Simulation summary

SiH4 on Co/Si-terminated CoSi(100) with 3.4 preadsorbed CH2CHCH2 per nm², slab cell with a surface area of 1.17 nm² | rev-vdW-DF2 (remark: the layer rearranges into a higher form than its reference, and a lower one may exist; it may split as it lands) | nearest-neighbour Si_ads–Co_surf distance: 2.30 Å | nearest-neighbor distance from adsorbate Si to surface Si: 2.66 Å | nearest-neighbour H_ads–Co_surf distance: 1.50 Å | longest Si-H bond length in the adsorbate: 1.84 Å
cyclo[C(CH2CH3)(SiH2)CHCHCHCH] adsorbed on Co/Si-terminated CoSi2(110) | rev-vdW-DF2 | nearest-neighbour Si_ads–Co_surf distance: 2.29 Å | nearest-neighbor distance from adsorbate Si to surface Si: 2.36 Å | nearest-neighbour H_ads–Co_surf distance: 1.58 Å | nearest-neighbour C_ads–Si_surf distance: 1.94 Å | longest carbon-carbon bond length in the adsorbate: 1.57 Å | internal C-Si bond length of the adsorbate: 1.92 Å